Relaxed structures from a DFT study of these cases:
- a P vacancy with added H near the interface of pseudomorphic In0.5Ga0.5As on InP(001)
- a P vacancy near the interface of pseudomorphic In0.5Ga0.5As on InP(001)

They can include metastable forms and reference structures, such as a clean host or a free molecule. Learned potentials proposed many of the starting structures, and made any amorphous part.

A periodic cell (As56Ga24HIn72P39, charge -4), relaxed in r2SCAN:
192
Lattice="11.8138 0 0 0 11.8138 0 0 0 35.5036" pbc="T T T"
As 4.359 1.531 0.743
As 10.263 1.528 0.748
As 1.514 4.306 0.748
As 7.418 4.304 0.747
As 4.357 7.435 0.747
As 10.266 7.438 0.742
As 1.51 10.209 0.746
As 7.421 10.214 0.748
Ga 2.945 2.932 2.224
Ga 8.856 2.938 2.223
In 5.9 5.885 2.195
In 11.805 5.887 2.196
Ga 2.949 8.844 2.222
Ga 8.852 8.839 2.224
In 5.898 11.793 2.197
In 11.807 11.792 2.194
As 1.581 1.449 3.689
As 7.491 1.452 3.682
As 4.284 4.433 3.682
As 10.193 4.435 3.688
As 1.585 7.359 3.683
As 7.488 7.356 3.688
As 4.285 10.341 3.688
As 10.191 10.34 3.681
In 5.903 2.961 5.142
In 11.812 2.965 5.147
In 5.903 8.87 5.147
In 11.81 8.869 5.141
Ga 2.954 0.014 5.163
Ga 8.857 0.009 5.162
Ga 2.949 5.917 5.163
Ga 8.86 5.92 5.163
As 4.303 1.496 6.629
As 10.208 1.495 6.625
As 1.571 4.454 6.632
As 7.48 4.452 6.622
As 4.3 7.401 6.626
As 10.209 7.403 6.628
As 1.572 10.362 6.62
As 7.478 10.359 6.629
In 5.902 0.036 8.113
In 11.812 0.038 8.108
Ga 2.956 2.997 8.091
Ga 8.857 2.994 8.089
In 5.904 5.942 8.107
In 11.808 5.948 8.114
Ga 2.947 8.903 8.088
Ga 8.86 8.903 8.09
As 1.585 1.534 9.569
As 7.484 1.535 9.575
As 4.298 4.47 9.578
As 10.198 4.47 9.576
As 7.49 7.439 9.568
As 1.571 7.452 9.577
As 4.29 10.378 9.576
As 10.204 10.378 9.574
Ga 2.945 0.065 11.046
Ga 8.857 0.065 11.032
Ga 2.944 5.977 11.026
Ga 8.85 5.97 11.043
In 5.897 3.011 11.067
In 11.81 3.015 11.051
In 5.895 8.913 11.05
In 11.799 8.93 11.074
As 4.293 1.536 12.534
As 10.213 1.527 12.512
As 1.573 4.525 12.504
As 7.47 4.518 12.527
As 4.292 7.433 12.513
As 10.199 7.436 12.529
As 1.567 10.431 12.534
As 7.476 10.419 12.501
Ga 8.857 3.029 13.949
In 5.888 0.057 14.014
In 11.805 0.101 14.047
Ga 2.933 3.054 13.97
In -0.001 5.991 14.025
In 5.866 5.975 14.034
Ga 2.927 8.923 13.964
Ga 8.821 8.933 13.965
As 7.487 1.585 15.425
As 10.198 4.481 15.44
As 4.272 10.372 15.444
As 10.202 10.364 15.436
As 1.566 1.652 15.478
As 4.257 4.495 15.497
As 1.593 7.482 15.476
As 7.43 7.508 15.463
Ga 8.845 0.067 16.84
Ga 8.832 6.002 16.845
Ga 2.908 0.079 16.857
In 5.883 3.02 16.949
In 0.008 3.145 17.036
Ga 2.921 5.998 16.998
In 5.779 8.895 17.027
In 11.79 8.929 16.985
As 10.252 1.466 18.307
As 7.433 4.603 18.341
As 10.274 7.278 18.347
As 7.408 10.502 18.306
As 4.333 1.437 18.351
As 1.581 10.482 18.353
As 1.45 4.756 18.566
As 4.2 7.424 18.557
In 8.843 8.902 19.821
In 5.899 0.048 19.945
In 11.798 0.057 19.876
In 2.916 3.02 19.91
In 8.84 2.994 19.897
In 5.879 5.967 19.956
In 2.643 8.913 20.303
In 11.764 6.238 20.364
P 10.361 10.324 21.297
P 1.494 1.476 21.393
P 7.443 1.456 21.388
P 4.569 4.301 21.39
P 10.334 4.357 21.415
P 7.43 7.403 21.388
P 4.502 10.35 21.402
H 1.979 6.431 21.709
In 0.271 8.577 22.134
In 8.916 11.743 22.823
In 0.009 2.908 22.882
In 5.989 2.862 22.903
In 3.075 5.718 22.87
In 8.912 5.889 22.874
In 5.938 8.844 22.86
In 2.968 11.759 22.867
P 1.424 10.142 24.127
P 10.518 7.412 24.155
P 10.364 1.395 24.342
P 4.46 7.316 24.311
P 7.444 10.284 24.34
P 4.455 1.416 24.356
P 1.522 4.339 24.374
P 7.423 4.397 24.352
In 0.005 5.888 25.727
In 2.923 8.814 25.704
In 8.983 8.758 25.705
In 0.053 11.644 25.697
In 2.971 2.862 25.838
In 8.893 2.89 25.797
In 5.926 5.857 25.803
In 5.936 11.736 25.798
P 1.472 1.343 27.247
P 10.373 4.385 27.249
P 1.492 7.328 27.25
P 7.443 7.335 27.234
P 4.425 10.249 27.237
P 7.398 1.417 27.278
P 4.445 4.375 27.288
P 10.365 10.263 27.257
In 0.016 2.869 28.702
In 5.919 2.891 28.749
In 8.879 5.841 28.725
In 2.953 5.855 28.736
In 0.017 8.79 28.731
In 5.929 8.79 28.7
In 2.967 11.724 28.732
In 8.882 11.739 28.725
P 4.424 1.413 30.215
P 10.339 1.422 30.211
P 1.478 4.352 30.204
P 7.398 4.369 30.222
P 4.439 7.334 30.208
P 10.339 7.326 30.218
P 1.485 10.261 30.229
P 7.387 10.267 30.205
In 2.952 2.892 31.703
In 8.865 2.889 31.709
In 0.002 5.839 31.673
In 5.907 5.85 31.678
In 2.962 8.794 31.714
In 8.859 8.8 31.702
In 0.001 11.754 31.678
In 5.91 11.751 31.674
P 1.464 1.404 33.179
P 7.371 1.4 33.177
P 4.424 4.394 33.171
P 10.333 4.394 33.177
P 1.466 7.301 33.176
P 7.371 7.312 33.178
P 4.429 10.303 33.177
P 10.329 10.302 33.172
In 5.902 2.908 34.634
In 11.807 2.905 34.642
In 5.901 8.813 34.642
In 11.81 8.813 34.63
In 2.953 5.858 34.686
In 8.856 5.859 34.687
In 2.949 11.766 34.688
In 8.86 11.767 34.685

A periodic cell (As56Ga24HIn72P39, charge -4), relaxed in r2SCAN:
192
Lattice="11.8138 0 0 0 11.8138 0 0 0 35.5036" pbc="T T T"
As 4.382 1.581 0.747
As 10.287 1.578 0.746
As 1.541 4.359 0.74
As 4.38 7.485 0.746
As 10.288 7.487 0.747
As 7.447 10.263 0.741
As 7.442 4.35 0.751
As 1.536 10.258 0.752
In 0.003 0.013 2.207
In 5.908 0.006 2.182
Ga 2.951 2.965 2.218
Ga 8.864 2.96 2.229
In 0.002 5.914 2.182
In 5.91 5.918 2.205
Ga 2.957 8.867 2.229
Ga 8.86 8.871 2.22
As 1.609 1.478 3.682
As 7.508 1.464 3.681
As 4.305 4.452 3.685
As 10.217 4.456 3.677
As 1.602 7.372 3.682
As 7.516 7.382 3.681
As 4.31 10.363 3.677
As 10.212 10.359 3.686
In 5.908 2.959 5.149
In 11.806 2.952 5.14
In 0.001 8.867 5.149
In 5.899 8.857 5.138
Ga 8.865 0.007 5.17
Ga 2.959 5.913 5.169
Ga 8.846 5.902 5.16
Ga 2.938 11.809 5.158
As 4.314 1.469 6.614
As 10.223 1.481 6.63
As 1.583 4.434 6.618
As 7.497 4.431 6.629
As 4.318 7.386 6.628
As 10.22 7.378 6.614
As 1.589 10.34 6.628
As 7.49 10.339 6.617
Ga 2.949 2.946 8.084
Ga 8.847 2.946 8.097
In 5.899 5.899 8.108
In 11.807 5.91 8.117
Ga 2.937 8.85 8.092
Ga 8.855 8.855 8.085
In 5.899 11.81 8.117
In 11.806 11.808 8.107
As 1.589 1.481 9.562
As 7.498 1.479 9.572
As 4.303 4.412 9.559
As 10.211 4.414 9.566
As 1.59 7.391 9.573
As 7.496 7.388 9.562
As 4.303 10.316 9.566
As 10.211 10.321 9.559
Ga 2.928 5.879 11.034
Ga 8.858 5.904 11.037
Ga 2.948 11.804 11.037
Ga 8.842 11.792 11.035
In 5.892 2.942 11.055
In 11.809 2.949 11.064
In 5.898 8.848 11.066
In 11.803 8.858 11.058
As 4.31 1.444 12.51
As 10.216 1.441 12.497
As 1.588 4.423 12.526
As 7.483 4.443 12.499
As 4.296 7.346 12.495
As 10.227 7.357 12.509
As 7.489 10.339 12.518
As 1.573 10.357 12.513
Ga 8.859 2.945 13.945
In 11.808 0.016 14.048
Ga 2.931 2.905 13.976
In 0.004 5.9 14.03
In 5.883 5.894 14.022
Ga 2.932 8.836 13.958
Ga 8.854 8.841 13.962
In 5.888 11.792 14.03
As 7.504 1.499 15.43
As 4.29 4.36 15.435
As 10.213 4.379 15.433
As 7.488 7.41 15.429
As 4.278 10.287 15.439
As 10.217 10.285 15.445
As 1.59 1.501 15.507
As 1.595 7.405 15.46
Ga 2.953 5.862 16.911
Ga 8.861 5.907 16.855
Ga 2.89 11.718 16.946
Ga 8.866 11.809 16.874
In 5.893 2.925 16.963
In 0.028 3.025 17.023
In 5.875 8.841 16.955
In 0 8.861 17.014
As 7.485 4.49 18.334
As 4.34 7.278 18.349
As 7.418 10.449 18.338
As 4.324 1.355 18.357
As 10.307 1.352 18.352
As 10.284 7.212 18.352
As 1.456 4.684 18.477
As 1.661 10.238 18.505
In 8.862 8.834 19.844
In 2.919 3.002 19.879
In 8.924 2.957 19.93
In 5.905 5.874 19.902
In 0.056 11.734 19.922
In 5.85 11.779 19.987
In 0.173 6.405 20.315
In 2.76 8.324 20.307
P 10.403 4.486 21.338
P 1.465 1.495 21.377
P 7.396 1.474 21.373
P 4.442 4.4 21.385
P 7.365 7.398 21.372
P 4.37 10.227 21.356
P 10.361 10.262 21.373
In 2.953 6.231 22.593
In 0.014 8.584 22.717
In 0.015 3.015 22.844
In 8.845 5.867 22.813
In 2.942 11.765 22.81
In 8.908 11.803 22.817
In 5.903 2.929 22.851
In 5.917 8.897 22.869
H 1.461 7.442 22.977
P 1.564 4.535 24.202
P 1.406 10.295 24.248
P 4.404 1.457 24.311
P 10.36 1.494 24.312
P 7.372 4.415 24.334
P 7.412 10.375 24.334
P 4.49 7.394 24.356
P 10.25 7.359 24.352
In 2.933 3.009 25.711
In 0.025 5.901 25.705
In 2.941 8.883 25.718
In 0.029 11.81 25.748
In 5.901 0.016 25.78
In 8.876 2.955 25.781
In 5.928 5.917 25.804
In 8.845 8.872 25.807
P 1.489 1.506 27.238
P 1.476 7.392 27.236
P 7.386 1.485 27.275
P 4.428 4.431 27.262
P 10.367 4.445 27.253
P 7.389 7.394 27.311
P 4.42 10.345 27.259
P 10.35 10.358 27.268
In 2.959 0.03 28.712
In 8.869 0.008 28.738
In 0.012 2.96 28.72
In 5.907 2.969 28.731
In 2.95 5.923 28.713
In 8.894 5.916 28.732
In 0.015 8.868 28.714
In 5.893 8.877 28.738
P 4.431 1.497 30.227
P 10.344 1.498 30.218
P 1.488 4.436 30.221
P 7.401 4.44 30.212
P 4.419 7.4 30.221
P 10.352 7.407 30.229
P 7.39 10.341 30.23
P 1.49 10.353 30.204
In 0.01 0.011 31.668
In 5.913 0.016 31.683
In 2.96 2.97 31.716
In 8.868 2.969 31.701
In 0.014 5.92 31.683
In 5.915 5.921 31.665
In 2.954 8.882 31.7
In 8.869 8.872 31.715
P 1.476 1.466 33.184
P 7.39 1.477 33.177
P 4.449 4.47 33.18
P 10.347 4.464 33.18
P 1.482 7.387 33.178
P 7.383 7.372 33.183
P 4.438 10.37 33.181
P 10.354 10.375 33.181
In 0.008 2.971 34.639
In 5.911 2.961 34.636
In 0.003 8.869 34.639
In 5.914 8.877 34.638
In 2.963 0.013 34.691
In 8.861 0.013 34.68
In 2.954 5.922 34.677
In 8.87 5.918 34.691

A periodic cell (As56Ga24HIn72P39, charge -3, net moment 1 μB), relaxed in r2SCAN:
192
Lattice="11.8138 0 0 0 11.8138 0 0 0 35.5036" pbc="T T T"
As 4.368 1.547 0.749
As 7.428 4.316 0.749
As 4.366 7.45 0.749
As 10.276 7.454 0.748
As 1.521 10.222 0.748
As 10.272 1.543 0.75
As 1.524 4.318 0.752
As 7.431 10.226 0.752
Ga 2.949 2.941 2.229
Ga 8.858 2.943 2.226
In 5.903 5.893 2.195
In 11.809 5.894 2.198
Ga 2.951 8.85 2.225
Ga 8.856 8.848 2.228
In 5.902 11.8 2.198
In 11.811 11.8 2.194
As 1.587 1.457 3.686
As 7.496 1.458 3.683
As 4.29 4.443 3.684
As 10.198 4.442 3.686
As 1.589 7.365 3.683
As 7.493 7.363 3.685
As 4.29 10.349 3.686
As 10.197 10.35 3.683
In 5.899 2.96 5.144
In 11.808 2.963 5.146
In 5.9 8.868 5.146
In 11.806 8.867 5.144
Ga 2.949 0.012 5.165
Ga 8.852 0.009 5.166
Ga 2.945 5.916 5.167
Ga 8.855 5.918 5.165
As 4.301 1.494 6.626
As 10.207 1.494 6.624
As 1.569 4.452 6.629
As 7.479 4.45 6.62
As 4.299 7.401 6.626
As 10.206 7.401 6.625
As 1.571 10.36 6.62
As 7.476 10.357 6.626
In 5.894 0.028 8.113
In 11.803 0.029 8.11
Ga 2.945 2.986 8.092
Ga 8.847 2.984 8.09
In 5.896 5.933 8.11
In 11.799 5.939 8.114
Ga 2.936 8.894 8.09
Ga 8.85 8.892 8.091
As 1.577 1.525 9.567
As 7.478 1.527 9.57
As 4.29 4.46 9.572
As 10.192 4.46 9.571
As 1.563 7.443 9.571
As 7.482 7.43 9.566
As 4.284 10.368 9.572
As 10.196 10.367 9.569
Ga 2.932 0.049 11.045
Ga 8.844 0.049 11.03
Ga 2.931 5.961 11.024
Ga 8.837 5.954 11.041
In 5.886 2.997 11.066
In 11.798 3.001 11.054
In 5.883 8.899 11.053
In 11.786 8.916 11.073
As 4.283 1.52 12.526
As 10.202 1.511 12.505
As 1.563 4.513 12.5
As 7.46 4.505 12.521
As 4.281 7.417 12.506
As 10.188 7.42 12.521
As 1.556 10.418 12.528
As 7.466 10.407 12.497
Ga 8.845 3.012 13.947
In 5.876 0.043 14.016
In 11.793 0.085 14.047
Ga 2.919 3.036 13.969
In 5.855 5.961 14.033
In 11.8 5.976 14.026
Ga 2.915 8.906 13.963
Ga 8.807 8.915 13.964
As 7.476 1.572 15.422
As 10.187 4.465 15.434
As 10.191 10.347 15.43
As 4.261 10.356 15.438
As 1.555 1.636 15.474
As 4.247 4.478 15.49
As 1.581 7.469 15.472
As 7.417 7.496 15.46
Ga 8.834 0.051 16.838
Ga 8.821 5.988 16.842
Ga 2.899 0.064 16.855
In 5.873 3.007 16.951
In 11.811 3.131 17.035
Ga 2.909 5.981 16.995
In 5.768 8.884 17.028
In 11.779 8.916 16.986
As 4.324 1.424 18.347
As 10.242 1.453 18.302
As 7.425 4.593 18.338
As 10.264 7.264 18.343
As 1.571 10.471 18.349
As 7.399 10.49 18.303
As 1.441 4.742 18.56
As 4.188 7.411 18.552
In 8.838 8.893 19.82
In 5.896 0.043 19.945
In 11.793 0.051 19.876
In 2.912 3.012 19.909
In 8.837 2.988 19.895
In 5.873 5.962 19.954
In 2.639 8.91 20.305
In 11.763 6.235 20.36
P 10.356 10.319 21.294
P 1.491 1.471 21.391
P 7.441 1.453 21.386
P 4.565 4.297 21.388
P 10.334 4.354 21.41
P 7.426 7.398 21.386
P 4.5 10.345 21.401
H 1.986 6.443 21.711
In 0.269 8.579 22.137
In 8.918 11.745 22.823
In 0.012 2.909 22.881
In 5.991 2.864 22.902
In 3.079 5.721 22.87
In 8.914 5.888 22.87
In 5.94 8.845 22.861
In 2.97 11.759 22.867
P 1.428 10.146 24.131
P 10.522 7.414 24.151
P 10.367 1.397 24.342
P 4.465 7.319 24.314
P 7.447 10.287 24.34
P 4.458 1.419 24.356
P 1.525 4.342 24.372
P 7.428 4.399 24.352
In 0.015 5.895 25.725
In 2.932 8.821 25.707
In 8.992 8.767 25.704
In 0.061 11.653 25.698
In 2.979 2.871 25.838
In 8.901 2.897 25.798
In 5.935 5.864 25.804
In 5.943 11.744 25.798
P 7.453 7.345 27.236
P 4.435 10.259 27.241
P 1.481 1.355 27.25
P 7.407 1.426 27.28
P 4.455 4.384 27.291
P 10.383 4.395 27.252
P 1.5 7.337 27.253
P 10.374 10.273 27.261
In 0.026 2.881 28.704
In 5.93 2.903 28.75
In 2.964 5.867 28.737
In 8.89 5.852 28.727
In 0.028 8.801 28.732
In 5.941 8.801 28.701
In 2.977 11.736 28.734
In 8.892 11.752 28.726
P 4.435 1.427 30.219
P 10.349 1.436 30.216
P 1.49 4.365 30.209
P 7.41 4.381 30.226
P 4.45 7.349 30.214
P 10.349 7.34 30.222
P 1.497 10.273 30.233
P 7.399 10.28 30.21
In 2.963 2.905 31.707
In 8.876 2.905 31.713
In 0.012 5.852 31.674
In 5.919 5.864 31.678
In 2.974 8.809 31.717
In 8.87 8.813 31.706
In 0.013 11.768 31.678
In 5.921 11.764 31.674
P 1.475 1.418 33.184
P 7.382 1.414 33.18
P 4.437 4.411 33.176
P 10.346 4.412 33.185
P 1.477 7.316 33.179
P 7.382 7.325 33.184
P 4.442 10.321 33.185
P 10.342 10.319 33.177
In 0.004 2.917 34.644
In 5.911 2.92 34.635
In 0.005 8.825 34.632
In 5.911 8.825 34.644
In 2.961 5.87 34.688
In 8.864 5.873 34.691
In 2.958 11.78 34.691
In 8.867 11.779 34.688

A periodic cell (As56Ga24HIn72P39, charge -3, net moment 1 μB), relaxed in r2SCAN:
192
Lattice="11.8138 0 0 0 11.8138 0 0 0 35.5036" pbc="T T T"
As 10.276 7.459 0.75
As 10.274 1.548 0.754
As 4.369 1.552 0.751
As 1.526 4.323 0.753
As 7.429 4.321 0.752
As 4.368 7.455 0.754
As 1.522 10.227 0.751
As 7.432 10.23 0.753
Ga 2.948 2.945 2.231
Ga 8.858 2.947 2.23
In 5.903 5.896 2.199
In 11.809 5.897 2.2
Ga 2.951 8.854 2.229
Ga 8.855 8.851 2.23
In 5.902 11.804 2.2
In 11.81 11.803 2.198
As 1.586 1.461 3.689
As 7.496 1.461 3.686
As 4.289 4.446 3.687
As 10.198 4.446 3.689
As 1.589 7.368 3.686
As 7.494 7.367 3.689
As 4.29 10.353 3.689
As 10.197 10.352 3.686
In 5.897 2.961 5.146
In 11.806 2.965 5.15
In 5.898 8.87 5.149
In 11.804 8.868 5.146
Ga 2.947 0.014 5.168
Ga 8.85 0.01 5.169
Ga 2.943 5.918 5.17
Ga 8.854 5.92 5.168
As 4.3 1.495 6.63
As 10.206 1.495 6.627
As 1.567 4.453 6.632
As 7.477 4.452 6.623
As 4.297 7.403 6.629
As 10.205 7.402 6.629
As 1.569 10.361 6.622
As 7.474 10.358 6.63
In 5.89 0.027 8.117
In 11.8 0.029 8.113
Ga 2.942 2.986 8.095
Ga 8.844 2.984 8.093
In 5.893 5.933 8.112
In 11.797 5.939 8.118
Ga 2.933 8.895 8.093
Ga 8.846 8.892 8.094
As 1.573 1.524 9.57
As 7.475 1.526 9.573
As 4.288 4.46 9.574
As 10.188 4.459 9.574
As 1.561 7.444 9.575
As 7.479 7.429 9.569
As 4.281 10.368 9.575
As 10.193 10.367 9.572
Ga 2.927 0.048 11.048
Ga 8.839 0.047 11.034
Ga 2.928 5.961 11.027
Ga 8.833 5.952 11.045
In 5.881 2.996 11.069
In 11.793 2.998 11.057
In 5.878 8.897 11.056
In 11.781 8.913 11.077
As 4.278 1.519 12.528
As 10.197 1.508 12.51
As 1.556 4.514 12.499
As 7.456 4.503 12.525
As 4.28 7.413 12.512
As 10.182 7.418 12.526
As 1.551 10.414 12.531
As 7.462 10.404 12.5
In 5.871 0.04 14.017
Ga 2.913 3.038 13.966
Ga 8.839 3.01 13.953
In 5.855 5.958 14.043
In 11.794 5.973 14.029
Ga 2.909 8.902 13.965
Ga 8.801 8.912 13.97
In 11.786 0.079 14.051
As 7.47 1.567 15.425
As 10.182 4.462 15.441
As 10.184 10.341 15.435
As 4.256 10.354 15.437
As 1.549 1.638 15.467
As 4.241 4.473 15.492
As 1.574 7.464 15.475
As 7.419 7.491 15.474
Ga 8.826 0.046 16.842
Ga 2.887 0.065 16.846
Ga 8.822 5.98 16.86
In 5.865 3.001 16.953
In 11.803 3.119 17.037
Ga 2.905 5.978 16.996
In 5.756 8.879 17.031
In 11.777 8.914 16.992
As 4.319 1.412 18.347
As 10.234 1.444 18.309
As 7.411 4.59 18.342
As 1.571 10.471 18.341
As 7.389 10.483 18.306
As 10.265 7.266 18.363
As 1.44 4.728 18.56
As 4.174 7.41 18.554
In 8.816 8.885 19.829
In 11.784 0.03 19.875
In 2.904 2.993 19.91
In 8.813 2.973 19.893
In 5.878 0.021 19.953
In 5.853 5.955 19.957
In 2.613 8.896 20.318
In 11.761 6.208 20.357
P 10.339 10.304 21.3
P 7.423 1.442 21.389
P 1.479 1.457 21.39
P 4.546 4.287 21.391
P 10.305 4.346 21.402
P 7.406 7.39 21.392
P 4.487 10.319 21.413
H 2.482 6.938 21.702
In 0.254 8.567 22.148
In 8.917 11.749 22.826
In 0.005 2.918 22.861
In 5.981 2.863 22.905
In 3.12 5.785 22.862
In 8.9 5.885 22.873
In 5.942 8.842 22.886
In 2.964 11.751 22.868
P 1.434 10.128 24.134
P 10.497 7.422 24.155
P 10.378 1.402 24.338
P 1.524 4.398 24.312
P 7.446 10.302 24.349
P 4.446 1.421 24.354
P 7.425 4.391 24.359
P 4.512 7.319 24.375
In 0.012 5.912 25.715
In 2.947 8.821 25.722
In 8.984 8.78 25.715
In 0.068 11.651 25.694
In 2.969 2.91 25.8
In 8.909 2.897 25.798
In 5.967 5.859 25.843
In 5.938 11.757 25.803
P 1.487 1.378 27.227
P 10.39 4.403 27.246
P 7.41 1.433 27.283
P 4.45 4.384 27.293
P 1.499 7.34 27.255
P 7.471 7.353 27.263
P 4.438 10.271 27.252
P 10.378 10.281 27.263
In 0.03 2.887 28.699
In 2.964 5.871 28.739
In 8.908 5.857 28.739
In 0.031 8.809 28.734
In 5.942 8.809 28.71
In 2.976 11.76 28.726
In 8.895 11.758 28.729
In 5.928 2.906 28.752
P 4.436 1.434 30.225
P 10.353 1.445 30.215
P 1.491 4.368 30.211
P 7.412 4.387 30.225
P 10.36 7.348 30.233
P 4.449 7.354 30.216
P 1.501 10.288 30.227
P 7.404 10.287 30.216
In 2.965 2.913 31.712
In 8.878 2.91 31.714
In 0.019 5.856 31.681
In 5.921 5.87 31.678
In 2.974 8.82 31.715
In 8.874 8.819 31.711
In 0.015 11.775 31.678
In 5.923 11.77 31.678
P 1.476 1.423 33.186
P 7.385 1.421 33.183
P 4.44 4.418 33.179
P 10.347 4.417 33.187
P 1.482 7.325 33.182
P 7.384 7.331 33.186
P 4.443 10.326 33.187
P 10.346 10.326 33.18
In 0.004 2.922 34.647
In 5.912 2.925 34.638
In 0.006 8.83 34.635
In 5.912 8.83 34.646
In 2.963 5.878 34.692
In 8.865 5.878 34.693
In 2.958 11.785 34.694
In 8.868 11.785 34.691

A periodic cell (As56Ga24HIn72P39, charge -2), relaxed in r2SCAN:
192
Lattice="11.8138 0 0 0 11.8138 0 0 0 35.5036" pbc="T T T"
As 4.375 1.563 0.755
As 10.28 1.561 0.755
As 1.534 4.329 0.755
As 7.439 4.329 0.753
As 4.373 7.467 0.754
As 10.282 7.47 0.753
As 1.532 10.235 0.752
As 7.441 10.237 0.755
Ga 8.858 2.949 2.231
Ga 2.952 2.95 2.233
In -0.001 5.902 2.197
In 5.905 5.901 2.198
Ga 2.951 8.856 2.231
Ga 8.859 8.857 2.232
In 5.906 11.809 2.197
In 11.812 11.807 2.197
As 1.592 1.465 3.683
As 7.5 1.464 3.684
As 4.295 4.451 3.686
As 10.203 4.45 3.682
As 1.593 7.371 3.684
As 7.499 7.371 3.682
As 4.295 10.357 3.682
As 10.203 10.357 3.685
In 5.897 2.959 5.145
In 11.803 2.961 5.146
In 5.895 8.866 5.145
In 11.803 8.866 5.145
Ga 2.942 0.009 5.166
Ga 8.849 0.008 5.17
Ga 2.942 5.916 5.172
Ga 8.849 5.915 5.166
As 4.3 1.49 6.622
As 10.207 1.492 6.625
As 1.568 4.449 6.626
As 7.477 4.447 6.621
As 4.298 7.4 6.627
As 10.205 7.397 6.621
As 1.569 10.356 6.62
As 7.475 10.354 6.623
In 5.886 0.018 8.115
In 11.796 0.019 8.113
Ga 2.934 2.972 8.091
Ga 8.839 2.975 8.093
In 5.888 5.923 8.112
In 11.791 5.929 8.116
Ga 2.928 8.884 8.093
Ga 8.839 8.879 8.09
As 1.57 1.514 9.564
As 7.473 1.517 9.564
As 4.284 4.445 9.562
As 10.188 4.448 9.567
As 1.558 7.434 9.565
As 7.475 7.42 9.563
As 4.28 10.357 9.568
As 10.19 10.353 9.559
Ga 2.922 0.033 11.043
Ga 8.832 0.03 11.027
Ga 2.919 5.942 11.021
Ga 8.829 5.938 11.04
In 5.876 2.982 11.065
In 11.789 2.986 11.058
In 5.874 8.885 11.057
In 11.776 8.9 11.073
As 4.276 1.502 12.519
As 10.194 1.491 12.496
As 1.556 4.498 12.496
As 7.453 4.491 12.512
As 4.272 7.397 12.496
As 10.181 7.403 12.514
As 1.548 10.404 12.519
As 7.459 10.393 12.493
Ga 8.835 2.994 13.944
In 5.868 0.027 14.018
In 11.784 0.068 14.047
Ga 2.91 3.017 13.969
In 5.847 5.946 14.032
In 11.791 5.96 14.027
Ga 2.905 8.887 13.959
Ga 8.798 8.898 13.964
As 7.468 1.558 15.418
As 10.178 4.447 15.427
As 4.253 10.338 15.431
As 10.185 10.33 15.425
As 1.548 1.618 15.47
As 4.242 4.46 15.483
As 1.572 7.455 15.468
As 7.409 7.483 15.455
Ga 8.828 0.037 16.836
Ga 8.815 5.974 16.839
Ga 2.892 0.045 16.855
In 5.867 2.994 16.953
In 11.804 3.116 17.033
Ga 2.902 5.965 16.99
In 5.761 8.871 17.029
In 11.771 8.901 16.99
As 4.317 1.41 18.342
As 10.237 1.441 18.297
As 7.42 4.583 18.334
As 10.258 7.248 18.341
As 1.564 10.457 18.349
As 7.394 10.479 18.299
As 4.181 7.397 18.546
As 1.435 4.73 18.552
In 8.836 8.884 19.818
In 5.896 0.038 19.944
In 11.791 0.045 19.876
In 2.911 3.005 19.907
In 8.838 2.982 19.894
In 5.872 5.955 19.953
In 2.641 8.903 20.308
In 11.771 6.232 20.363
P 10.351 10.316 21.292
P 1.488 1.468 21.389
P 7.441 1.45 21.383
P 4.565 4.29 21.384
P 10.335 4.353 21.406
P 7.422 7.394 21.384
P 4.499 10.344 21.4
H 1.98 6.415 21.69
In 0.267 8.586 22.144
In 8.919 11.746 22.823
In 0.012 2.911 22.88
In 5.996 2.865 22.902
In 3.08 5.719 22.864
In 8.916 5.888 22.867
In 5.941 8.845 22.861
In 2.972 11.762 22.867
P 10.524 7.417 24.148
P 1.43 10.155 24.138
P 10.367 1.402 24.344
P 4.461 7.322 24.311
P 7.447 10.29 24.34
P 4.461 1.424 24.356
P 1.526 4.345 24.372
P 7.43 4.404 24.353
In 0.021 5.903 25.724
In 2.937 8.829 25.709
In 8.999 8.777 25.703
In 0.066 11.666 25.702
In 2.985 2.881 25.837
In 8.906 2.906 25.799
In 5.938 5.874 25.801
In 5.948 11.752 25.797
P 7.458 7.355 27.237
P 4.441 10.27 27.246
P 1.488 1.368 27.256
P 7.411 1.436 27.283
P 4.46 4.396 27.294
P 10.389 4.407 27.256
P 1.504 7.346 27.256
P 10.379 10.284 27.264
In 0.034 2.896 28.706
In 5.937 2.916 28.75
In 2.972 5.88 28.737
In 8.896 5.866 28.727
In 0.035 8.814 28.732
In 5.95 8.814 28.702
In 2.984 11.75 28.735
In 8.899 11.765 28.727
P 4.442 1.444 30.226
P 10.356 1.452 30.22
P 1.5 4.38 30.216
P 7.418 4.394 30.23
P 4.457 7.364 30.218
P 10.355 7.356 30.229
P 1.505 10.287 30.237
P 7.409 10.293 30.216
In 2.971 2.921 31.713
In 8.885 2.921 31.716
In 0.02 5.867 31.674
In 5.928 5.879 31.676
In 2.983 8.826 31.719
In 8.879 8.829 31.712
In 0.022 11.784 31.675
In 5.929 11.779 31.674
P 1.482 1.432 33.19
P 7.39 1.43 33.186
P 4.448 4.43 33.184
P 10.356 4.43 33.192
P 1.485 7.332 33.184
P 7.389 7.34 33.19
P 4.452 10.339 33.192
P 10.354 10.338 33.186
In 0.011 2.933 34.644
In 5.918 2.933 34.638
In 0.012 8.838 34.635
In 5.919 8.841 34.645
In 2.965 5.886 34.692
In 8.871 5.888 34.694
In 2.965 11.796 34.694
In 8.872 11.794 34.691
